AlN (aluminum nitride), strained +2.25% in shear between [1-100] and [0001]; HSE06@PBE; calculated smallest direct gap: 5.513 eV [experiment: unstrained AlN (wurtzite, P63mc): band gap = 6.2 eV (298 K)]
Sc2InAlN4 [P2/m]; GW (G0W0@PBE); calculated smallest direct gap: 2.728 eV
GaB5N3P3 [Amm2]; GFN1-xTB (tight binding) (remark: doubtful: the gap is so narrow that the bands may be crossed or inverted); calculated smallest direct gap: 0.176 eV
GeTiO4 [P-6m2], lattice fixed to that of GeSiO4; PBEsol (remark: doubtful); calculated smallest direct gap: 5.208 eV
ordered WS0.5Se1.5, two-dimensional crystal; PBEsol+SOC; calculated smallest direct gap: 1.287 eV
WMo3Se2Te6 [Imm2], strained +1.5% in shear between [001] and [100]; PBE0 (remark: doubtful: the k-points may have missed a band edge, or a crossing of bands); calculated smallest direct gap: 1.699 eV
Ba2ZrTiO6 [P4/mmm], (001)-plane biaxial strain: -1.5%; LDA; calculated smallest direct gap: 1.943 eV
ordered Si1.5Ge1.5N4 [Pm], (001)-plane biaxial strain: +1%; HSE06@PBE; calculated smallest direct gap: 4.561 eV